DFT results

According to rev-vdW-DF2, atomic H on CH-precovered Rh(111) (4.0 CH/nm²) (supercell area of 1.01 nm²) has a net QTAIM charge on the adsorbate of -0.15 e, an adsorbate-induced work function change of 0.00 eV and a highest-frequency harmonic mode of the adsorbate of 1154 1/cm.

According to rev-vdW-DF2, MoCl5 adsorbed on Mo(110) already carrying 10.7 H adatoms per square nanometre (supercell area of 1.12 nm²) (remark: the layer rearranges into a higher form than its reference, and a lower one may exist; an adsorbed state may be short-lived; it may split as it lands; a ligand has nearly left the adsorbed molecule) has a net QTAIM charge on the adsorbate of -1.63 e, an adsorbate-induced work function change of 0.61 eV and a highest-frequency harmonic mode of the adsorbate of 353 1/cm.

At the r2SCAN+rVV10 level, atomic Cl adsorbed on bare α-Al2O3(1-102) (adsorbate density 0.82 nm^-2) shows a net atoms-in-molecules (Bader) charge on the adsorbate of -0.48 e, a VL shift upon adsorption of 0.28 eV and a modulus of the adsorbate's Hirshfeld-projected spin magnetic moment of 0.43 μ_B.

According to rev-vdW-DF2, TaH2(NH2)Cp2 adsorbed on N-terminated ε-TaN(10-11) has a net QTAIM charge on the adsorbate of -0.89 e, a work-function difference between the surface with and without the adsorbate, one adsorbate per 1.96 nm² of -0.76 eV and a highest-frequency harmonic mode of the adsorbate of 3422 1/cm.

At the rev-vdW-DF2 level, C2H2 adsorbed on Ru(0001) already carrying 3.9 O adatoms per square nanometre (supercell area of 1.02 nm²) shows a net QTAIM charge on the adsorbate of -0.63 e, an adsorbate-induced work function change of -0.33 eV and a highest-frequency harmonic mode of the adsorbate of 3002 1/cm.

According to r2SCAN+rVV10, MeNH2 adsorbed on α-quartz SiO2(0001) with 9.7 geminal silanols per nm² (coverage 0.70 per nm², intact) has a net atoms-in-molecules (Bader) charge on the adsorbate of 0.11 e and a VL shift upon adsorption of -0.64 eV.

At the rev-vdW-DF2 level, CHC(O)CCO adsorbed on Ir(211) shows a net QTAIM charge on the adsorbate of -0.65 e, a work-function difference between the surface with and without the adsorbate, one adsorbate per 1.09 nm² of 0.66 eV and a highest-frequency harmonic mode of the adsorbate of 2981 1/cm.

According to rev-vdW-DF2, the CH2CH2CHCHCH ring adsorbed on the silicon-terminated (210) face of HfSi (axes ordered b < c < a) has a net QTAIM charge on the adsorbate of -1.05 e, a work-function difference between the surface with and without the adsorbate, one adsorbate per 1.07 nm² of -0.40 eV and a highest-frequency harmonic mode of the adsorbate of 3076 1/cm.